When Gd3ZrSbAs3 (space group Pm-3m) is calculated with DFT (r2SCAN), the density is 7.46 g/cm3, the E_hull (compound itself excluded from the hull) is 135 meV per atom, the cohesive energy is 5.02 eV/atom and the electronic DOS g(EF) is 0.25 per eV per atom.
We ran DFT (r2SCAN) on the cesium potassium chromium iodide CsKCrI4 (space group P-4n2) and found that its density is 3.51 g/cm3, its E_hull (compound itself excluded from the hull) is 73 meV per atom and its cohesive energy is 2.64 eV/atom.
We ran DFT (r2SCAN) on the molybdenum cobalt phosphide MoCoP (space group P-62m) and found that its density is 8.60 g/cm3, its E_hull (compound itself excluded from the hull) is 7 meV per atom, its cohesive energy is 5.13 eV/atom and its electronic DOS g(EF) is 0.51 per eV per atom.
When LuZr4Ga3 (space group Cmcm) is calculated with DFT (r2SCAN), the density is 7.39 g/cm3, the E_hull (compound itself excluded from the hull) is 19 meV per atom, the cohesive energy is 5.01 eV/atom and the electronic DOS g(EF) is 0.63 per eV per atom.
When Ag3NiCl8 (space group P-3) is calculated with r²SCAN+U, the density is 3.81 g/cm3 and the E_hull (compound itself excluded from the hull) is 27 meV per atom.
When LiRuGe (space group P-3m1) is calculated with DFT (r2SCAN), the density is 7.51 g/cm3, the E_hull (compound itself excluded from the hull) is 43 meV per atom, the cohesive energy is 4.20 eV/atom and the electronic DOS g(EF) is 0.45 per eV per atom.
When the gadolinium yttrium phosphide Gd2Y3P4 (space group P-3m1) is calculated with r²SCAN+rVV10, the density is 5.33 g/cm3, the cohesive energy is 5.63 eV/atom and the electronic DOS g(EF) is 0.171 per eV per atom.
When CH2PN (space group Cm) is calculated with r²SCAN+D4, the density is 1.18 g/cm3 and the E_hull (compound itself excluded from the hull) is 553 meV per atom.
When the actinium nickel fluoride AcNiF7 (space group P2_1) is calculated with DFT (r2SCAN), the density is 5.31 g/cm3, the E_hull (compound itself excluded from the hull) is -62 meV per atom and the cohesive energy is 4.56 eV/atom.
When W3Ni3BP2 (space group P-6) is calculated with DFT (r2SCAN), the density is 12.77 g/cm3, the E_hull (compound itself excluded from the hull) is 69 meV per atom, the cohesive energy is 5.99 eV/atom and the electronic DOS g(EF) is 0.51 per eV per atom.
We ran r²SCAN+rVV10 on Td-MoTe2 and found that its density is 7.46 g/cm3, its E_hull (compound itself excluded from the hull) is 15 meV per atom, its cohesive energy is 3.96 eV/atom and its electronic DOS g(EF) is 0.22 per eV per atom. In the lab, MoTe2 (P63/mmc) shows a cohesive energy of 4.05 eV per atom (heats of formation). In the lab, MoTe2 (hexagonal, P63/mmc) shows a density of 7.7 g/cm³ (298 K).
When CrO(OH) (space group R3m) is calculated with DFT-PBE, the density is 4.01 g/cm3, the E_hull (compound itself excluded from the hull) is 7 meV per atom and the cohesive energy is 4.78 eV/atom. In experiments on CrO(OH) (bracewellite, Pnma), the density is 4.286 g/cm³ (calculated from X-ray cell).